DFT results

When rhombohedral Zn2Hg2S3Te [R3m] is calculated with SevenNet-l3i5 (machine-learned potential), the formation energy per atom is -0.39 eV/atom.
We ran DFT-PBEsol on orthorhombic Au2Ta [Immm] and found that its formation energy per atom is -0.10 eV/atom.
We ran PBEsol+SOC on tetragonal Pt6MnCr [P4/mmm] and found that its electronic DOS in a window of about ±0.2 eV centered on the Fermi energy is 1.133 states/eV per atom, its max. atomic spin moment ms is 3.734 μ_B and its maximum absolute site-resolved orbital moment m_orb is 0.176 μ_B.
When triclinic C18H10Te4 [P-1] is calculated with rVV10, the lowest zone-center optical phonon frequency (negative if imaginary) is 26.47 1/cm.
We ran r2SCAN+D3(BJ) on Sc2BiSbSe6 [Cm] and found that its cell length a is 19.22 angstrom, its length of lattice vector b is 3.956 angstrom, its c lattice constant is 6.854 angstrom, its calculated density is 5.742 g/cm^3, its mean nearest-neighbour distance is 2.710 angstrom and its conventional unit-cell parameter β is 96.86 deg.
When cubic AlCo2Mn [Fm-3m] is calculated with TASK, the net spin moment is 1.27 μB/atom. As measured, it has a saturation moment per atom of 1 μB.
When monoclinic LaCa2AsO6 [P21/c] is calculated with DFT-r2SCAN, the calculated density is 4.972 g/cm^3, the mean nearest-neighbour distance is 2.003 angstrom, the cell length a is 5.551 angstrom, the length of lattice vector b is 5.834 angstrom, the c lattice constant is 9.754 angstrom and the conventional unit-cell parameter β is 124.4 deg.
When RbAlI4O12 [C2] is calculated with DFT (LDA), the theoretical bandgap energy is 3.27 eV.
When rhombohedral TlDySe2 [R-3m] is calculated with DFT-HSE06 (remark: doubtful: the run may have ended in a false, metastable or unconverged electronic or spin state), the theoretical bandgap energy is 0.00 eV.
We ran PET-OMAD-S (machine-learned potential) on In5AlAs4Sb2 [P3m1] and found that its Hill-averaged shear modulus GH is 22.69 GPa, its E_VRH is 59.09 GPa, its c11 is 82.49 GPa, its c12 is 34.20 GPa, its c13 is 30.13 GPa and its c33 is 93.96 GPa.
We ran DFT-HSE06 on CsRb4CuSb2 [R-3m] (+2.25% shear strain between [0001] and [1-100]) and found that its theoretical bandgap energy is 1.33 eV.
We ran DFT-r2SCAN on tetragonal AlAg8 [I4/mmm] and found that its formation energy per atom is -0.01 eV/atom.